GW (G0W0 from r2SCAN) gives SiO2 [P1] a calculated largest eigenvalue gap in the neighborhood of the Fermi level of 9.098 eV and a calculated electronic gap between occupied and empty levels of 9.098 eV. Measurements on SiO2 (amorphous, fused silica) find a band gap of 9.0 eV (298 K).

r²SCAN predicts that the (010) face of AlNi2P [P21/c] (8.2 Å thick) has a γ_surf of 1.54 J m⁻².

PET-OMat-S (machine-learned potential) gives indium replacing palladium (In_Pd) in Al5Pd [I4/mcm] (sublattice concentration 1/8) a substitutional energy of 3.91 eV.

HSE predicts that a 2D form of HfS2 has an ionisation energy of 6.97 eV.

GGA-PBEsol predicts that hafnium replacing indium (Hf_In) (site 2 of 2) in Al2As5BIn2 [R3m] (sublattice concentration 1/8) (remark: doubtful) has a substitutional energy of 0.17 eV.

r²SCAN gives a neutral Al-on-Sb antisite in Al6P2As3Sb [Pm] (72-atom cell, from the pure elements) a defect formation enthalpy ΔH_f of 2.63 eV.

rVV10 predicts that vanadium replacing sulfur in β-GaS [P63/mmc] (sublattice concentration 1/16) (remark: doubtful: the moment doesn't fit the electron count, so bands are partly filled on this k-mesh) has a total spin moment per cell of 3.875 μ_B and a maximum atom-resolved spin moment of 2.875 μ_B.

r²SCAN predicts that titanium replacing hafnium (Ti_Hf) in B4HfY [P-3m1] (sublattice concentration 1/9) has a density of states within about 0.4 eV of the Fermi energy of 0.218 states/eV per atom.